{"compound": "Si-doped GaP (F-43m, 6.25% of Ga sites substituted, 1.5×10²¹ cm⁻³)", "system": "neutral dopants arranged periodically, cell fixed to the undoped r2SCAN cell", "method": "r2SCAN", "remark": "not checked against measurements", "SOC-induced change in EF − E_CBM (undoped host, rigid-band approximation, same electron concentration) [eV]": 0.000}
{"compound": "heavily doped GaAs (F-43m) with 1.56% substitution of Ga by Hf ([Hf] = 3.4×10²⁰ cm⁻³)", "system": "neutral dopants arranged periodically, cell fixed to the undoped r2SCAN cell", "method": "r2SCAN", "remark": "not checked against measurements; dopant states pin the Fermi level, so the carrier count is an estimate", "SOC-induced change in EF − E_CBM (undoped host, rigid-band approximation, same electron concentration) [eV]": 0.003}
{"compound": "γ-InSe (R3m) with Si on 3.12% of the In sites (5.3×10²⁰ cm⁻³)", "system": "bulk layered crystal, periodic array of neutral dopants, site beside 3 Se and 1 In (in its layer's upper half, along z), at the undoped r2SCAN+rVV10 lattice, site symmetry 3m", "method": "r²SCAN on r²SCAN+rVV10 geometries", "remark": "not checked against measurements; another form is close in energy, and other methods may prefer it", "SOC-induced change in EF − E_CBM (undoped host, rigid-band approximation, same electron concentration) [eV]": -0.004}
{"compound": "Ge-doped BP (F-43m, 6.25% of B sites substituted, 2.7×10²¹ cm⁻³)", "system": "neutral dopants arranged periodically, cell fixed to the undoped r2SCAN cell", "method": "r2SCAN", "remark": "not checked against measurements", "SOC-induced change in EF − E_CBM (undoped host, rigid-band approximation, same electron concentration) [eV]": 0.000}
{"compound": "InN (P63mc) with Se on 6.25% of the N sites (2.0×10²¹ cm⁻³)", "system": "periodic array of neutral dopants, at the undoped r2SCAN lattice", "method": "r2SCAN", "remark": "not checked against measurements", "SOC-induced change in EF − E_CBM (undoped host, rigid-band approximation, same electron concentration) [eV]": -0.002}
{"compound": "C-doped BP (F-43m, 6.25% of B sites substituted, 2.7×10²¹ cm⁻³)", "system": "neutral dopants arranged periodically, cell fixed to the undoped r2SCAN cell", "method": "r2SCAN", "remark": "not checked against measurements", "SOC-induced change in EF − E_CBM (undoped host, rigid-band approximation, same electron concentration) [eV]": 0.000}
{"compound": "AlAs (F-43m) with Be on 6.25% of the Al sites (1.4×10²¹ cm⁻³)", "system": "periodic array of neutral dopants, at the undoped r2SCAN lattice", "method": "r2SCAN", "remark": "not checked against measurements", "change in the hole Fermi energy due to spin-orbit coupling (measured down from the valence band edge, rigid-band undoped host, same hole count) [eV]": 0.087}
{"compound": "Si-doped BP (F-43m, 3.12% of B sites substituted, 1.3×10²¹ cm⁻³)", "system": "neutral dopants arranged periodically, cell fixed to the undoped r2SCAN cell", "method": "r2SCAN", "remark": "not checked against measurements", "SOC-induced change in EF − E_CBM (undoped host, rigid-band approximation, same electron concentration) [eV]": 0.000}
{"compound": "heavily doped CdTe (F-43m) with 6.25% substitution of Te by Cl ([Cl] = 9.0×10²⁰ cm⁻³)", "system": "neutral dopants in a periodic supercell, undoped r2SCAN+rVV10 lattice parameters", "method": "r2SCAN", "remark": "not checked against measurements", "SOC-induced change in EF − E_CBM (undoped host, rigid-band approximation, same electron concentration) [eV]": -0.003}
{"compound": "Re-substituted 2H-MoS2 (P63/mmc, 3.12% of Mo replaced, N_Re = 5.8×10²⁰ cm⁻³)", "system": "periodically doped layered bulk, dopants neutral, r2SCAN+rVV10 cell kept as before doping", "method": "r²SCAN on r²SCAN+rVV10 geometries", "remark": "not checked against measurements", "SOC-induced change in EF − E_CBM (undoped host, rigid-band approximation, same electron concentration) [eV]": 0.000}
{"compound": "2H-MoSe2 (P63/mmc) with I on 6.25% of the Se sites (2.0×10²¹ cm⁻³)", "system": "bulk layered crystal, periodic array of neutral dopants, at the undoped r2SCAN+rVV10 lattice", "method": "r²SCAN on r²SCAN+rVV10 geometries", "remark": "not checked against measurements", "SOC-induced change in EF − E_CBM (undoped host, rigid-band approximation, same electron concentration) [eV]": -0.002}
{"compound": "P-substituted γ-InSe (R3m, 6.25% P on the Se site, 1.1×10²¹ cm⁻³)", "system": "bulk layered crystal, periodic array of neutral dopants, site beside 3 In (in its layer's lower half, along z), at the undoped r2SCAN+rVV10 lattice, site symmetry 3m", "method": "r²SCAN on r²SCAN+rVV10 geometries", "remark": "not checked against measurements; another form is close in energy, and other methods may prefer it", "change in the hole Fermi energy due to spin-orbit coupling (measured down from the valence band edge, rigid-band undoped host, same hole count) [eV]": 0.014}
{"compound": "P-4m2 InAlP2 with 6.8×10²⁰ Mg atoms/cm³ occupying 6.25% of the Al positions", "system": "long-range-ordered alloy, regularly spaced neutral dopants, constrained to the pristine r2SCAN cell", "method": "r2SCAN", "remark": "not checked against measurements", "change in the hole Fermi energy due to spin-orbit coupling (measured down from the valence band edge, rigid-band undoped host, same hole count) [eV]": 0.025}
{"compound": "niobium-doped Ga2O3 in the α (R-3c) phase (Nb on 6.25% of Ga sites, 2.6×10²¹ Nb atoms per cm³)", "system": "neutral dopants arranged periodically, cell fixed to the undoped r2SCAN cell", "method": "r2SCAN", "remark": "not checked against measurements; dopant states pin the Fermi level, so the carrier count is an estimate", "SOC-induced change in EF − E_CBM (undoped host, rigid-band approximation, same electron concentration) [eV]": 0.000}